wurtzite AlN (P63mc), Hf on Al's site next to Mg on Al's site, charge -1, spin 1/2, about Cs symmetry, nucleus: N with 3 Al at 1.87 to 1.89 Å and 1 Hf at 2.12 Å, 2.12 Å from the atom with the most spin
functional: HSE
remark: rough, as it's sensitive to the k-mesh
isotropic ¹⁴N hfcc: 5.88 MHz
¹⁴N anisotropic hyperfine constant b (A∥ = a + 2b): 1.27 MHz

BN (F-43m), Co on B's site, charge 0, spin 1, about Cs symmetry, nucleus: N with 3 B at 1.51 to 1.55 Å and 1 Co at 1.77 Å, 1.77 Å from the atom with the most spin
functional: DD-PBE0 on HSE06 geometries
isotropic ¹⁴N hfcc: 0.93 MHz
¹⁴N anisotropic hyperfine constant b (A∥ = a + 2b): -1.40 MHz
spin-up minus spin-down electron count in the atom's Voronoi cell: 0.018 electrons